We ran HISS on N on O's site in amorphous In-Ga-Zn oxide (In:Ga:Zn = 2:2:1) (at an O site originally bonded to Ga at 1.93 Å, In at 2.09 Å, Zn at 2.15 Å, In at 2.15 Å, Fermi level at the conduction band minimum, against ½N2 and ½O2) (remark: a learned potential made the glass; not checked against measurements, and a related check on crystals missed; a single hole may be bound too weakly; one site in one model) and found that its formation energy of the defect in the 0 charge state is 5.03 eV. When the reaction Ru(CH2CHCHCH)(CO)3* → Ru(CO)3* + CH2CHCHCH* on Ru(0001) is calculated with RPBE//rev-vdW-DF2 (remark: this method puts whole depositions too far uphill), the reaction energy for separately adsorbed reactants and products is -0.17 eV. When one N atom replacing one O atom in amorphous In-Ga oxide (In:Ga atomic ratio 3:1) (O site initially coordinated by four In (2.13, 2.21, 2.31, 2.64 Å), Fermi level at the CBM, chemical potentials from ½N<sub>2</sub> and ½O<sub>2</sub>) is calculated with HISS (remark: a learned potential made the glass; not checked against measurements, and a related check on crystals missed; a single hole may be bound too weakly; one site in one model), the formation energy of the defect in the 0 charge state is 4.68 eV. We ran HSE06 on a C–N defect pair (C<sub>i</sub>–N<sub>i</sub>) in diamond cubic Si (ground-state structure at each charge state q) and found that its lowest eigenvalue of the elastic dipole tensor in charge state -1, with the Fermi level at the VBM (positive for lattice expansion) is -1.4 eV, its elastic dipole tensor, middle principal component, q = -1, E<sub>F</sub> at VBM, positive if the defect expands the lattice is 4.6 eV and its highest principal component of the elastic dipole tensor, P<sub>max</sub> (charge state -1, Fermi level at the valence band maximum, positive for expansion of the host) is 25.2 eV. We ran transition-state theory on HSE06-D3(BJ)//r²SCAN+rVV10 on the reaction C3H9Si* + NH3 → C3H11NSi + H* at a full inhibitor layer of (dimethylamino)trimethylsilane (bound by SiMe3(NMe2) + H* → SiC3H9* + C2H7N; 0.7 per nm²) on methylated amorphous SiO2 (a model of SiOCH), with 2.8 Si-CH3 and 1.4 OH per nm² (1.45 nm² cell, gas at 10 Pa) (remark: r2SCAN+rVV10 missed its lab check on layers' densities and losses; one patch of a glass that a learned potential made; the slab may have a lower form) and found that its log10 of the net rate per site in s⁻¹ at 150 °C, for this reaction in the absence of competing ones is -14.0, its log10 of the net rate per site in s⁻¹ at 250 °C, for this reaction in the absence of competing ones is -11.2, its log10 of the net rate per site in s⁻¹ at 350 °C, for this reaction in the absence of competing ones is -9.4 and its log10 of the net rate per site in s⁻¹ at 450 °C, for this reaction in the absence of competing ones is -8.0. When an S atom (bonded to H and C, and to Si of the surface) of intact adsorbed EtSH on bare β-Si<sub>3</sub>N<sub>4</sub> (0001) surface (surface coverage 0.67 nm⁻²) is calculated with r²SCAN ΔSCF on r²SCAN+rVV10 geometries (remark: its lab check passed, but had no case like this; the surface is metastable, as it has a lower form; at best metastable, as a reacted form is lower), the S 2p3/2 BE (vs. E<sub>vac</sub> of the adsorbate-free surface, one-point calibration to experiment) is 170.29 eV. We ran LDA on Lu-doped wurtzite AlN with Lu on 33.3% of cation sites ((0001) film under -2% biaxial strain, one quasirandom Al<sub>32</sub>Lu<sub>16</sub>N<sub>48</sub> supercell, lowest of the unconstrained polarization-reversal paths found, 48 f.u. reversed) (remark: not checked against measurements) and found that its energy barrier for polarization reversal is 56.5 meV per formula unit. We ran r²SCAN+rVV10//rev-vdW-DF2 on the reaction Ru(Cp)* → Ru(cyclo[CCHCHCHCH])* + H* on Al-terminated RuAl(100) (remark: this method puts whole depositions too far uphill) and found that its reaction energy for separately adsorbed reactants and products is 1.17 eV. When an In atom (bonded to 5 O; 3.13 Å from the defect) at interstitial H (charge +1; as a hydroxyl; nearest metals Zn at 2.4 Å, Zn at 2.5 Å, Zn at 2.6 Å, In at 2.7 Å and Zn at 2.8 Å) in a-InZnO (In:Zn = 1:3) is calculated with HSE06 on r²SCAN geometries (remark: such values missed their lab check, which had only other elements; a learned potential made the glass; includes a lasting rearrangement of the glass), the ¹¹⁵In C_Q is 101 MHz. When the first intermediate in the aqueous cleavage of the Sn-O bond of Sn(OH)3-OSn(OH)2CH3 (a cluster model of a tin-oxo resist) by H2O2 (keeping its O-O bond) (3 further explicit waters, etchant at 1 mol/L, a path on which the metal first binds the new group; at this point: with the bond whole and a new group other than water on the metal) is calculated with ωB97M-V/SMD//B3LYP-D4, the WBI of the Sn–O bond to the leaving group is 0.35, the IAO charge on the central Sn atom is 1.93 e and the IAO charge on the leaving O is -0.84 e. When an O atom (bonded to 4 In; 3.37 Å from the defect) at an O vacancy (charge 0; the missing O was bonded to 3 In and 1 Zn; nearest metals Zn at 1.9 Å, In at 2.0 Å, In at 2.1 Å, In at 2.3 Å and In at 3.7 Å) in amorphous phase of In-Ga-Zn-O with 4:1:1 cation stoichiometry is calculated with r²SCAN (remark: such values missed their lab check; a learned potential made the glass; it may ionize in a larger cell), the C_Q(¹⁷O) is -3.00 MHz and the electric field gradient asymmetry parameter is 0.39. When the NH dissociation step (NH* → H* + N*) on PtSi(011) with Si termination in the b < a < c setting is calculated with rev-vdW-DF2 (remark: not checked against measurements; the surface itself rearranges), the reaction energy for separately adsorbed reactants and products is 0.66 eV. When a Cl–vacancy defect pair (ClO–VO) in theta-Al<sub>2</sub>O<sub>3</sub> (in the lowest-energy configuration along its migration path) is calculated with r²SCAN (remark: not checked against measurements), the lowest eigenvalue of the elastic dipole tensor in charge state +3, with the Fermi level at the VBM (positive for lattice expansion) is 5.7 eV, the elastic dipole tensor, middle principal component, q = +3, E<sub>F</sub> at VBM, positive if the defect expands the lattice is 12.8 eV and the highest principal component of the elastic dipole tensor, P<sub>max</sub> (charge state +3, Fermi level at the valence band maximum, positive for expansion of the host) is 29.8 eV. We ran DD-RSH-CAM on Ru at a substitutional site (RuGe) in diamond-cubic Ge (space group #227) (remark: an unsure finite-size correction; unreliable, as a larger cell changes the relaxation energy greatly; this method missed its lab check on levels) and found that its average phonon energy for hole capture in charge state -1 is 21 meV. We ran detailed balance with unit sticking on rev-vdW-DF2 on SiH2I2 adsorbed on Si-terminated hexagonal MoSi2(10-11) (remark: this method missed its lab check on binding energies) and found that its log10 of the desorption rate constant in s⁻¹ at 200 °C is 10.6, its log10 of the desorption rate constant in s⁻¹ at 300 °C is 11.6 and its log10 of the desorption rate constant in s⁻¹ at 400 °C is 12.2. We ran r²SCAN + transition-state theory with a kT/h prefactor on an O vacancy near the interface of amorphous HfO2 on amorphous InGaZn4O7 (1.8 Å into the amorphous InGaZn4O7 from interface 1, total charge +1, reaction: H in the O vacancy → the vacancy + H on a nearby anion) (remark: one path at one site in one model; the products have a lower arrangement; not checked against measurements) and found that its log10 of the backward rate constant in s⁻¹, including ZPE correction, at 125 °C is 4.7 and its log10 of the backward rate constant in s⁻¹, including ZPE correction, at 400 °C is 8.3. When the aqueous cleavage of the Si-F bond of Si(SiH3)3-F (a cluster model of silicon after a halogen's etch) by water (helped by F⁻) (1 M etchant, 3 more waters treated explicitly, associative channel) is calculated with PBE0-D3(BJ)/SMD//B3LYP-D4 (remark: this method missed its lab check), the free energy of the pre-reaction complex with respect to the isolated reactants at 25 °C is 28.9 kJ mol⁻¹, the G(TS1) − ΣG(isolated reactants) at 25 °C (Si–O bond formation and 2 H transfers) is 49.5 kJ mol⁻¹, the free energy of the adduct intermediate relative to the isolated reactants at 25 °C is 45.4 kJ mol⁻¹, the relative free energy of TS2 at 25 °C (Si-F cleavage, separated reactants taken as zero) is 53.6 kJ mol⁻¹ and the relative Gibbs energy of the post-reaction complex (25 °C, separated reactants as zero) is 13.2 kJ mol⁻¹. We ran PBEsol on r²SCAN geometries on Bi_i in a-SiCN:H ([H] = 39 at.%) (+2 charge state, Fermi level at the middle of the gap, averaged over supercells using the most stable site in each) (remark: not checked against measurements; the glass is a bond-switching model; the glass settled further in some cells) and found that its solution energy relative to bulk Bi is 4.18 eV and its formation energy with μ_Bi set to the energy of an isolated Bi atom is 1.28 eV. We ran r²SCAN on an O atom (bonded to 1 Ga and 3 Zn; to 1 Ga and 2 Zn without the defect; 3.31 Å from the defect) at an O vacancy holding two H (charge 0; as two H on metals; the missing O was bonded to 2 Ga and 1 Zn; nearest metals Ga at 1.8 Å, Zn at 2.0 Å, Zn at 2.5 Å, Zn at 2.6 Å and Zn at 3.5 Å) in amorphous Ga-Zn oxide (Ga:Zn = 1:2) (remark: not checked against measurements; a learned potential made the glass; includes a lasting rearrangement of the glass; with the core hole its sign may differ) and found that its initial-state O 1s core-level binding energy shift relative to the O average in the defect-free film is -0.66 eV and its O 1s BE shift (initial state only, same atom, defective minus pristine) is -0.40 eV. We ran r²SCAN on an extra Au atom in amorphous Ta36Si14N50 (relaxed from the largest voids, mean over sites) (remark: not checked against measurements; a learned potential made the glass; the glass settled further at some sites) and found that its solution energy relative to bulk Au is 1.40 eV. We ran optB86b-vdW on r²SCAN geometries on substitutional Ti on the Co site (TiCo) in cubic CoSi<sub>2</sub> (cobalt silicide) (space group #225) (remark: not checked against measurements) and found that its solution energy of Ti relative to bulk Ti and bulk Co is 2.18 eV. We ran ωB97X-D3(BJ) on the transition state of the gas-phase oxidative addition RhCl(CO) + H2 → RhH2Cl(CO) (triplet path) and found that its length of the H-H bond being cleaved is 2.79 Å, its Mayer bond order (MBO) of the H–H bond being broken is 0.00, its Rh-H distance (shorter forming bond) is 1.51 Å, its Rh-H Mayer bond order (shorter forming bond) is 0.93, its Rh-H distance (longer forming bond) is 1.68 Å and its Rh-H Mayer bond order (longer forming bond) is 0.80. We ran r²SCAN+rVV10 on Si(nPr)(OMe)3 adsorbed on bare Co(0001) (molecular adsorption, coverage 0.68 nm⁻²) and found that its adsorption-induced deformation energy of the surface is 0.14 eV, its E<sub>def</sub>(adsorbate) is 0.17 eV, its adsorbate-slab interaction energy, excluding deformation energies is -1.81 eV and its nonlocal correlation contribution to the adsorption energy (dispersion) is -0.80 eV. We ran CCSD(T) with measured sublimation enthalpies and rev-vdW-DF2's formation energy of the solid on the reaction 2 Ru(dmbd)(CO)3(g) + 3 SiH4(g) → Ru2Si3(s) + 6 C2H2(g) + 6 CO(g) + 10 H2(g) (dmbd: 2,3-dimethylbutadiene) and found that its enthalpy change of the reaction at 298 K is 13.21 eV.